First-principles data

rock-salt NY by PBEsol -> G_H 128.9 GPa, Young's modulus (Voigt–Reuss–Hill average) 309.0 GPa, C11 348.5 GPa, C12 82.27 GPa, C44 126.1 GPa, Hill-averaged Poisson ratio 0.199
CdMg2O4Zn (space group R-3m, no. 166) by RPBE -> G_H 61.82 GPa, Young's modulus (Voigt–Reuss–Hill average) 159.2 GPa, C11 225.6 GPa, C12 81.93 GPa, C13 65.26 GPa
HgZnSSe (space group Pmm2), on the lattice of CdZnSSe by PBE -> G_H 20.11 GPa, Young's modulus (Voigt–Reuss–Hill average) 54.10 GPa, Hill-averaged Poisson ratio 0.345, longitudinal wave velocity of the polycrystalline aggregate 3.662 km s⁻¹, transverse elastic wave velocity in the polycrystal 1.782 km s⁻¹, elastic Debye temperature θ_D 204.7 K
GaBP2 (space group P-4m2) by PBEsol -> G_H 83.95 GPa, Young's modulus (Voigt–Reuss–Hill average) 203.3 GPa, C11 233.9 GPa, C12 35.12 GPa, C13 72.47 GPa